Calculated properties

Sc3Hg4N2 (scandium mercury nitride) (P-3m1), (0001)-oriented surface; r2SCAN+rVV10; E_vac − EF 4.44 eV
AgScSnSe4 (Imma), (011) surface; DFT-r2SCAN; surface energy per unit area 0.40 J/m²
LaYSiO4Te (Pbcm); DFT-r2SCAN; ΔHf -3.20 eV atom⁻¹
Tm2Ni2O7 (thulium nickel oxide) (Fd-3m); r2SCAN+U (remark: 4f moments left out); magnetic moment per atom 0.00 Bohr magnetons per atom
Pb2MgSe3 (lead magnesium selenide) (P-3m1); r2SCAN+rVV10; mean atomic volume 26.1 Å³/atom
Y4N2Te3 (P2_1/c); DFT-r2SCAN; ΔHf -1.82 eV atom⁻¹
Hf2Sn (Pnma), (012) surface; DFT-r2SCAN; E_vac − EF 4.06 eV
(110)-oriented RuTeSe surface (P2_13); r2SCAN+rVV10; surface energy per unit area 1.44 J/m²
MgZnSnO4 (magnesium zinc tin oxide) (P4_122); DFT-r2SCAN; shear modulus μ 75 GPa; elastic modulus 194 GPa
CaGd2Al4SiO12 (I4_1/acd); DFT-r2SCAN; shear modulus μ 106 GPa; elastic modulus 265 GPa
KTmZrSe4 (potassium thulium zirconium selenide) (P2_1/c); DFT-HSE06 (remark: 4f levels left out); calculated Eg (direct) 1.87 eV
Zr-Co-Al compound Zr12Co15Al32 (R-3m); DFT-r2SCAN; shear modulus μ 101 GPa; elastic modulus 244 GPa
Y11PdW12O48 (yttrium palladium tungsten oxide) (Pm); r2SCAN+U; shear modulus μ 76 GPa; elastic modulus 201 GPa
GaAl3O6 (gallium aluminum oxide) (Pc), interstitial gold (Au_i); r2SCAN, against HSE06's band edges; depth of the donor charge transition level from the CBM 1.81 eV; deepest defect transition level, from the nearer of the VBM and CBM 2.35 eV
NaTl4In5Se10 (sodium thallium indium selenide) (R-3m); DFT-HSE06; calculated Eg (direct) 1.27 eV; calculated electronic band gap Eg with SOC included 0.58 eV
Y2N (yttrium nitride) (R-3m); DFT-r2SCAN; bulk modulus 80 GPa